First-principles data

ScAl₃N₄(010) (Cm) [wurtzite (11-20)] with an YMg(100) (Pm3̄m) overlayer
functional: r2SCAN+rVV10 with HSE06 band edges
remark: this method failed a lab check: a barrier's change between two metals on one substrate
electron barrier: 1.88 eV
hole barrier: 3.16 eV

Si₀.₆₈₇₅Ge₀.₂₁₈₇₅Sn₀.₀₉₃₇₅/Ge heterojunction on a (001) Ge substrate
functional: HSE06+SOC
electron barrier from the first layer into the second: 0.367 eV
hole barrier from the first layer into the second: -0.350 eV
calculated first layer's gap: 0.699 eV
calculated second layer's gap: 0.716 eV

PtSi contact to Si(111), with Ca segregated at the interface
functional: r²SCAN
interface energy: 0.36 J/m²

LaRh₂(110) (Fd3̄m)/RbTmS₂(101̄1) (R3̄m)
functional: r2SCAN+rVV10
shortest distance across: 2.27 Å
interface dipole: 1.48 eV

Yb3Ge5 on GaN(0001)
functional: r2SCAN with HSE06 band edges
remark: this method failed its lab check
electron barrier: 1.92 eV
hole barrier: 1.23 eV

Zr₉S₂(001) (I4₁/amd)/CdZnTe₂(001) (P4̄m2) [zincblende (100)]
functional: r2SCAN+rVV10
shortest distance across: 2.67 Å
interface dipole: -0.69 eV

Sr₀.₅Ca₀.₅TiO₃/KNbO₃ heterojunction on a (001) YScO₃ substrate
functional: a dielectric-dependent hybrid+SOC
hole barrier from the first layer into the second: 0.114 eV
calculated first layer's gap: 3.620 eV
calculated second layer's gap: 2.945 eV

Mo(111)–1L-GeS interface
functional: r2SCAN+rVV10
remark: the sheet didn't stay whole
unrelaxed work of separation: 4.809 J/m²
spacing: 1.373 Å
work function of the contact: 4.003 eV
change of vacuum level on adding the sheet: 0.730 eV

MoN(101̄1) (P6₃mc)/Hf₅Si₃(101̄0) (P6₃/mcm)
functional: r2SCAN+rVV10
work of separation: 4.95 J/m²
shortest distance across: 2.24 Å
contact potential: 0.20 eV

ScB₂(112̄0) (P6/mmm)/YN(100) (Fm3̄m)
functional: r2SCAN+rVV10
shortest distance across: 2.27 Å
interface dipole: 0.73 eV

SrCaSi(001) (Pnma)/Nb₂O₅(100) (C2/c)
functional: r2SCAN+rVV10 with HSE06 band edges
valence offset (film less substrate): 3.56 eV
conduction offset (film less substrate): 0.29 eV

Ti3AlC2 on SiGe(110)
functional: r²SCAN
interface energy: -0.83 J/m²

Mg₃La contact to AlN(0001̄)
functional: r2SCAN with HSE06 band edges
remark: this method failed its lab check
electron barrier: 1.24 eV
hole barrier: 4.37 eV

TaO₂(100) (P4₂/mnm)/BaO₂(001) (I4/mmm)
functional: r2SCAN+rVV10
shortest distance across: 2.59 Å
interface dipole: 0.05 eV

Ti₃Rh₅ contact to InGaP₂(001)
functional: r2SCAN with HSE06 band edges
remark: this method failed its lab check
electron barrier: 0.72 eV
hole barrier: 1.01 eV

Cr(110) on top of Ta-terminated TaN(101̄1) (tungsten carbide structure)
functional: r2SCAN+rVV10
work of separation: 4.41 J/m²
work of adhesion (at most twice the metal's surface energy): 4.41 J/m²
contact angle: 66 degrees
spacing: 2.38 Å

SrTl(110) (Pm3̄m)/BiOBr(001) (P4/nmm)
functional: r2SCAN+rVV10
remark: this method failed a lab check: work of separation
work of separation: 0.57 J/m²

HfO₂(100) (Pca2₁) with a TiSi(210) (Pnma) overlayer
functional: r2SCAN+rVV10 with HSE06 band edges
remark: this method failed a lab check: a barrier's change between two metals on one substrate
electron barrier: 1.95 eV
hole barrier: 4.09 eV

β-Al₀.₂₅In₀.₂₅Ga₁.₅O₃/β-(Al₀.₃₇₅Ga₀.₆₂₅)₂O₃ heterojunction on a (001) β-Ga₂O₃ substrate
functional: a dielectric-dependent hybrid+SOC
remark: this method failed a lab check: barrier for holes
hole barrier from the first layer into the second: 0.036 eV

CoAl(110) on BN(0001) (layered boron nitride structure)
functional: r2SCAN+rVV10
spacing: 3.74 Å

Ag(111) on top of HfO₂(100) (polar orthorhombic hafnia structure)
functional: r2SCAN+rVV10 with HSE06 band edges
electron barrier: 1.71 eV

ZrPtGe(100) (Pnma)/ScTaO₄(111̄) (P2/c)
functional: r2SCAN+rVV10
shortest distance across: 2.07 Å
interface dipole: -0.70 eV

C(0001) (P6₃/mmc)/NbRh₃(100) (Pm3̄m)
functional: r2SCAN+rVV10
work of separation: 0.97 J/m²
shortest distance across: 2.17 Å
contact potential: -0.84 eV

Hf₂S(0001) (P6₃/mmc)/Ge(111) (Fd3̄m)
functional: r2SCAN+rVV10
shortest distance across: 2.65 Å
interface dipole: -0.69 eV